First-principles data

## Ta$_3$MnFe$_2$ (space group P-3m1)
PBE results
E$_{form}$: -0.18 eV/atom

## NbVNi$_2$Pt$_2$ (space group P4/mmm), spin-restricted
r2SCAN results
E$_{form}$: -0.42 eV/atom

## ZrFeSb (space group Pnma)
PBE results
net magnetic moment μ: 0.00 μB/atom

## Ba$_3$B$_4$O$_8$Cl$_2$ (space group P2/c)
r²SCAN+rVV10 results
E$_{form}$: -2.89 eV/atom

## Lu$_2$NbO$_5$(OH) (space group Cc)
r2SCAN results
calculated minimum direct band gap: 3.55 eV

## ordered KBr$_{0.5}$Cl$_{0.5}$ (space group I4$_1$/amd)
HSEsol results
volume: 32.8 A^3/atom

## Sc2ZrFe (space group Cmcm)
LDA results
D$_{calc}$: 5.29 g cm⁻³
total density of states (TDOS) at E$_F$: 1.10 per eV per atom

## K2Cu3O6 (space group C2/m)
r2SCAN results
E$_{form}$: -0.93 eV/atom